{"compound": "Sr2NiRhO6", "space_group": "I4/m, #87", "method": "r2SCAN+U", "298 K rms displacement ⟨u_c²⟩^(1/2) of strontium atoms [Å]": 0.092, "Sr RMS displacement ⊥ c at 298 K [Å]": 0.088, "298 K rms displacement ⟨u_c²⟩^(1/2) of nickel atoms [Å]": 0.068, "Ni RMS displacement ⊥ c at 298 K [Å]": 0.065, "298 K rms displacement ⟨u_c²⟩^(1/2) of rhodium atoms [Å]": 0.060, "Rh RMS displacement ⊥ c at 298 K [Å]": 0.058}
{"compound": "La2AgS4", "space_group": "P2_1/c, #14", "method": "r2SCAN", "RMS atomic displacement (Ag, a axis, 298 K) [Å]": 0.161, "square root of the b-axis mean-square displacement of Ag at 298 K [Å]": 0.178, "298 K rms displacement ⟨u_c²⟩^(1/2) of silver atoms [Å]": 0.132, "RMS atomic displacement (La, a axis, 298 K) [Å]": 0.101, "square root of the b-axis mean-square displacement of La at 298 K [Å]": 0.090, "298 K rms displacement ⟨u_c²⟩^(1/2) of lanthanum atoms [Å]": 0.100}
{"compound": "ordered W0.875Mo0.125Se2", "space_group": "P-6m2, #187", "method": "r2SCAN+rVV10", "298 K rms displacement ⟨u_c²⟩^(1/2) of tungsten atoms [Å]": 0.075, "W RMS displacement ⊥ c at 298 K [Å]": 0.061, "298 K rms displacement ⟨u_c²⟩^(1/2) of molybdenum atoms [Å]": 0.075, "Mo RMS displacement ⊥ c at 298 K [Å]": 0.061, "298 K rms displacement ⟨u_c²⟩^(1/2) of selenium atoms [Å]": 0.079, "Se RMS displacement ⊥ c at 298 K [Å]": 0.072}
{"compound": "Sc4ZrN4", "space_group": "I4/m, #87", "method": "r2SCAN", "298 K rms displacement ⟨u_c²⟩^(1/2) of scandium atoms [Å]": 0.056, "Sc RMS displacement ⊥ c at 298 K [Å]": 0.057, "298 K rms displacement ⟨u_c²⟩^(1/2) of zirconium atoms [Å]": 0.067, "Zr RMS displacement ⊥ c at 298 K [Å]": 0.054, "298 K rms displacement ⟨u_c²⟩^(1/2) of nitrogen atoms [Å]": 0.064, "N RMS displacement ⊥ c at 298 K [Å]": 0.064}